Calculations on a complex of nitrogen at the oxygen position and nitrogen at the oxygen position in cassiterite (stannic oxide) (charge 0, spin 1, about C2h symmetry, nucleus: Sn with 6 O at 2.04 to 2.07 Å, 4.71 Å from the atom with the most spin, mean of 2 alike) with DFT-HSE06 (remark: the isotropic part lacks core polarization) yield a ¹¹⁹Sn isotropic hyperfine parameter of 11.6 MHz and an axial component b of the tin-119 hyperfine tensor (A∥ = A_iso + 2b) of 0.28 MHz.